DFT results

scalar-relativistic r2SCAN run on pair of neutral Cd and Ir atoms in vacuum, lowest-energy spin-unrestricted solution found (remark: spin-contaminated, so the true ground state's may differ) finished: net number of unpaired spins (0.45 Å apart) = 1, net number of unpaired spins (1.1 Å apart) = 1, net number of unpaired spins (1.2 Å apart) = 1
HSE06 (relaxed in HSE06) run on O_i defect in amorphous In-Zn oxide, cation ratio In:Zn = 1:3, at a site where it rests at charge 0 as a peroxide ion, with O bonded to Zn at 2.06 Å, Zn at 2.06 Å, In at 2.40 Å, and O bonded to Zn at 1.96 Å, Zn at 2.16 Å, Zn at 2.24 Å (remark: a learned potential made the glass; not checked against measurements, and a related check on crystals missed; one site in one model; a lower form of another sort isn't counted) finished: transition level below conduction band (0/-1) = -0.23 eV, transition level above valence band (0/-1) = 2.40 eV
r2SCAN+rVV10 run on isolated slab with 8 metal-atom layers built from bulk ferroelectric Pca21 Hf0.5Zr0.5O2 in the (110) orientation, c-axis polarization, plane-by-plane Hf/Zr alternation, top and bottom each with 1 NH in place of O per 37 Å² cell (remark: not checked against measurements) finished: polar displacement in the film's middle as a share of the bulk's (along the bulk's direction) = 98 %, polar displacement of the cations relative to the anions in the film's middle (in-plane magnitude) = 0.283 Å, polar displacement of the cations relative to the anions in the film's middle (out-of-plane magnitude) = 0.000 Å
DD-RSH-CAM run on zinc-blende BP (F-43m), interstitial W (remark: a lower state may be missing; this method missed its lab check) finished: lowest stable charge = 0.00 e
scalar-relativistic Hartree-Fock run on pair of neutral Ba and Ta atoms in vacuum, lowest-energy state found, with respect to the isolated atoms (remark: not checked against measurements) finished: interaction energy (0.9 Å apart) = 504.6 eV, interaction energy (1 Å apart) = 325.7 eV, interaction energy (1.1 Å apart) = 213.9 eV
r2SCAN+rVV10 run on a free-standing (-201) film of 6 cation layers cut from β (C2/m) Ga2O3, indexed on a 12.2 × 3.0 × 5.8 Å cell, 2×1 cell, with 4 HF taken up on each face per 45 Å² cell (remark: not checked against measurements) finished: mean bond length of O bound to 3 cations (at the surface) = 1.90 Å, mean Bader charge of O bound to 3 cations (at the surface) = -1.29 e, mean bond length of OH bound to 3 cations (at the surface) = 2.07 Å, mean Bader charge of OH bound to 3 cations (at the surface) = -0.65 e, mean bond length of H2O bound to 1 cation (at the surface) = 2.10 Å, mean Bader charge of H2O bound to 1 cation (at the surface) = 0.07 e
ωB97X-D3(BJ) run on intermediate complex in the gas-phase conversion of PtCl2(CO)2 and Si2H6 into Pt(SiH3)Cl(CO)2 and SiH3Cl, singlet, containing the reactant's Pt–Cl bond and the product's Pt–Si bond but no other reacting bond finished: Si-Cl distance (bond that the reaction forms) = 3.16 Å, Si-Cl Mayer bond order (bond that the reaction forms) = 0.10
r2SCAN meta-GGA run on hexagonal AlN (aluminum nitride) (P6_3mc), cleavage along the (01-12) plane, wurtzite structure, with a stepped cut in a cell of 6.21 × 7.96 Å at 67° (remark: not checked against measurements; may depend on the slab's thickness) finished: relaxed work of separation (both faces together, for the lowest structure found in r2SCAN) = 6.36 J/m²
binary-encounter-Bethe (BEB) theory on Hartree-Fock orbitals with an ωB97M-V threshold run on gaseous MoO2(NH2), name: amidodioxomolybdenum (remark: not checked against measurements; Hartree-Fock's electronic state may differ from DFT's) finished: electron-impact ionization rate coefficient (Maxwellian electrons, kT = 2 eV) = 1.6e-16 m³/s, electron-impact ionization rate coefficient (Maxwellian electrons, kT = 3 eV) = 1.3e-15 m³/s, electron-impact ionization rate coefficient (Maxwellian electrons, kT = 5 eV) = 9.3e-15 m³/s, electron-impact ionization rate coefficient (Maxwellian electrons, kT = 10 eV) = 5.3e-14 m³/s
r2SCAN meta-GGA run on amorphous In-Ga-Zn-O (In:Ga:Zn = 2:3:1), Zn atom (bonded to 4 O; 3.79 Å from the defect) at an O vacancy (charge 0; the missing O was bonded to 1 In and 2 Ga; nearest metals In at 1.4 Å, Ga at 2.0 Å, Ga at 2.5 Å, Zn at 3.5 Å and Ga at 3.5 Å) (remark: such values missed their lab check; a learned potential made the glass) finished: quadrupole coupling C_Q of ⁶⁷Zn = 17.3 MHz, field-gradient asymmetry η = 0.41
r2SCAN-D4//ωB97X-D3(BJ) run on gas-phase dissociative electron attachment e⁻ + SnMe2(OMe)2 → SnMe(OMe)2 + CH3⁻ (remark: not checked against measurements) finished: thermochemical threshold energy at 0 K = 2.68 eV
r2SCAN+rVV10//rev-vdW-DF2 run on CH2C(O)CHC(CH2)O_ads on ruthenium (10-11) (remark: the same calculation in rev-vdW-DF2 missed its lab check) finished: formation energy (against CH4(g), H2O(g) and H2(g)) = 3.58 eV
rev-vdW-DF2//r2SCAN+rVV10 run on otherwise H-covered InN(0001)-2×2 with N adatoms, reaction NH2* + H* → NH3(g) (recombinative desorption) at an adatom and the nearest rest atom (N-H and In-NH2), 1.30 nm² cell (remark: not checked against measurements; a structure isn't fully relaxed) finished: reaction energy (to the separated products) = 2.42 eV, desorption energy of the gaseous product = 1.01 eV
r2SCAN meta-GGA run on wurtzite Al0.75Sc0.25N with La on 16.7% of the cation sites, (0001) film at 0% biaxial strain, one quasi-random Al28Sc12La8N48 cell (remark: not checked against measurements) finished: longitudinal sound speed along c at open circuit = 7.61 km/s
r2SCAN+rVV10 run on short-circuited Pt(001)/PbTiO3(001)/Pt(001) capacitor with a tetragonal P4mm film, 17 cation planes thick, ending in PbO, at -3% biaxial strain, fcc Pt strained to fit the film, abrupt single-domain model, at the interface that the polarization points toward (remark: not checked against measurements) finished: areal density of contacts from the film's Pb to the electrode's Pt = 7.1 per nm², shortest length of contacts from the film's Pb to the electrode's Pt = 2.63 Å, mean length of contacts from the film's Pb to the electrode's Pt = 2.63 Å
r2SCAN+rVV10 on rev-vdW-DF2 geometries run on bare monoclinic HfO2(-111), ordered monolayer of the phosphonic acid C4H11O3P (R-PO(OH)2 → RPO3H* + H*, R = butyl, H* on a surface anion), 2.29 molecules per nm², 1 per cell (remark: this kind of calculation missed its lab check; such changes were mostly too negative; protons moved, so the layer isn't quite the equation's product) finished: change in work function on coating (the step in the vacuum level, with no band bending) = -1.32 eV
rev-vdW-DF2 run on SiFI3/Ti5Si3(0001) with mixed Si/Ti termination (remark: some starts fell apart, so it may be short-lived) finished: zero-point energy change on adsorption = -0.02 eV, net Bader charge on the adsorbate = -0.55 e, work function change on adsorption (one adsorbate per 1.44 nm²) = 0.01 eV, highest harmonic wavenumber of the adsorbate = 795 cm-1
optB88-vdW//r2SCAN+rVV10 run on amorphous Al2O3 with 7.2 OH per nm², reaction O-H* + MoCl5 → O-MoCl4* + HCl at a full inhibitor layer of 1-octanethiol (bound by OctSH + OH* → C8H17S* + H2O; 4.5 per nm²), 1.11 nm² cell (remark: not checked against measurements; one patch of a glass that a learned potential made; the separated products may be too high; the slab has a lower form) finished: reaction energy (from the separated reactants to the separated products) = 0.61 eV
PBEsol + Boltzmann transport with a constant mean free path run on CaRhIn4 (Pmma), r2SCAN structure, axes b < c < a (remark: the same calculation in r2SCAN missed its lab check) finished: apparent carrier density from the size of the mean Hall coefficient at 295 K = 0.860 ×10²² cm⁻³, Hall mobility at 295 K per nm of mean free path = 2.53 cm²/(V s)
transition-state theory with Eckart tunneling on PW6B95-D3(BJ)//ωB97X-D3(BJ) run on vapor-phase oxidative addition (OA) step Ru(CO)3 + CH3CH2I → Ru(C2H5)I(CO)3 (remark: the same calculation in ωB97M-V missed its lab check on rates; a lower saddle may exist; part of the path wasn't followed, so the barrier may be higher; overstated, as the saddle lies below the reactants; may be far slower at low pressure; backside and radical paths weren't searched) finished: log10 of the rate constant in cm³ molecule⁻¹ s⁻¹ (100 °C, high-pressure limit) = -9.6, log10 of the rate constant in cm³ molecule⁻¹ s⁻¹ (200 °C, high-pressure limit) = -9.7, log10 of the rate constant in cm³ molecule⁻¹ s⁻¹ (300 °C, high-pressure limit) = -10.2, log10 of the rate constant in cm³ molecule⁻¹ s⁻¹ (400 °C, high-pressure limit) = -10.9
LAK on r2SCAN geometries run on amorphous InZnO_x (In/Zn = 1/1), O atom (bonded to 1 In and 3 Zn; 3.83 Å from the defect) at interstitial H (charge -1; as a hydroxyl; nearest metals Zn at 2.4 Å, Zn at 2.4 Å, Zn at 2.5 Å, In at 2.7 Å and In at 3.0 Å) (remark: such values missed their lab check; a learned potential made the glass; it may ionize in a larger cell; metals trap two of the electrons, and in HSE06 such forms are almost never as stable as charge +1) finished: quadrupole coupling C_Q of ¹⁷O = -2.08 MHz
r2SCAN+rVV10 run on Nd-doped wurtzite GaN with Nd on 16.7% of cation sites, 0 GPa, Ga40Nd8N48 quasirandom supercell, single configuration finished: mean Bader charge of Ga = 1.63 e, mean Bader charge of Nd = 1.89 e, mean Bader charge of N = -1.67 e
r2SCAN-D4//PBE0-D3(BJ) run on gas-phase reaction SnMe3(NiPr2) → SnHMe3 + iPrN=CMe2 (remark: not checked against measurements) finished: reaction enthalpy at 298 K = 57.7 kJ/mol
transition-state theory on r2SCAN+rVV10 run on amorphous InGaZnO4 with 6.9 OH/nm², tetrakis(dimethylamido)hafnium adsorbed on a full inhibitor layer of butanethiol (bound by BuSH + OH* → C4H9S* + H2O; 5.2 per nm²), 10 Pa gas pressure, 1.16 nm² cell (remark: not checked against measurements; one patch of a glass that a learned potential made; the slab has a lower form; with estimated vibrations) finished: log10 of the equilibrium fractional coverage by the intact molecule, ignoring reactions (250 °C) = -9.2
DFT (PBEsol) run on polar orthorhombic (Pca21) Hf0.5Zr0.5O2 with Sc on 18.8% of the cation sites and compensating vacancies on 4.69% of the O sites, stress-free, one quasi-random Hf13Zr13Sc6O61 cell, single domain, axis 1 the long one and 3 along the polarization as counted from fluorite (remark: not checked against measurements; the polar phase is strongly distorted; a more distorted form of the stress-free polar phase is lower; uncertain, as one strain is very soft; functionals disagree widely) finished: piezoelectric constant d33 = 0.0 pm/V
r2SCAN on r2SCAN+rVV10 geometries run on dried a-SiO2 with strained, exposed Si atoms and 1.4 free OH groups per nm², C atom (in C2H3O2; bonded to 3 H and C) of reacted acetic acid (split into C2H3O2 (on Si) and H (on O)), surface concentration Γ = 0.69 nm⁻² (remark: one small patch, and a learned potential made the glass; the surface is metastable, as it has a lower form; other products may be lower) finished: Bader charge of C (ground state) = 0.02 e, Bader charge of C (with the core hole, counting its charge) = -1.10 e, adsorbate's gain of Bader electrons with the core hole (which overstates the charge transfer) = 0.07
CCSD(T)//ωB97X-D3(BJ) run on gaseous WHF2, name: difluorohydridotungsten (remark: not checked against measurements; a ground state's spin is unsure) finished: vertical ionization energy = 8.66 eV, adiabatic ionization energy = 8.19 eV, vertical electron affinity = 0.97 eV, adiabatic electron affinity = 1.23 eV, anion vertical detachment energy = 1.69 eV
DFT (PBEsol) run on cubic Mo (molybdenum) (Im-3m), Ge solute substituting for Mo at the 71° mixed dislocation with Burgers vector 1/2⟨111⟩, Burgers vector b = 1/2⟨111⟩, ξ = ⟨111⟩, glide on (110), linear defect density of 1 per 8.1 Å finished: distance from Ge to its nearest atom (in the bulk) = 2.73 Å, Löwdin charge of Ge (in the bulk) = -0.48 e
ωB97X-D3(BJ) run on the transition state of the gas-phase protolysis Rh(CH2CHCH2)3 + HN(CH3)2 → Rh(CH2CHCH2)2(N(CH3)2) + CH3CHCH2, singlet path finished: magnitude of the imaginary frequency = 1310 cm-1, total Hirshfeld charge on the first reactant's atoms = 0.05 e
r2SCAN-D4//ωB97X-D3(BJ) run on the gas-phase dissociation CF3CHFCF3 → CF3CHFCF2 + F, parent molecule: 1,1,1,2,3,3,3-heptafluoropropane (remark: not checked against measurements) finished: bond dissociation energy at 0 K = 5.14 eV
optB88-vdW//rev-vdW-DF2 run on surface dissociation step SiH2I2* + * → SiHI2* + H* on Co/Si-terminated CoSi(100) (remark: the same calculation in rev-vdW-DF2 missed its lab check; an adsorbate has partly split; it probably has a faster way to split; an earlier saddle may be higher) finished: activation barrier from the adsorbed reactant = 0.56 eV
ωB97M-V//ωB97X-D3(BJ) run on reaction Al(SH)(g) + e⁻ → Al⁺(g) + SH(g) + 2e⁻ (remark: not checked against measurements) finished: thermochemical threshold energy at 0 K = 9.63 eV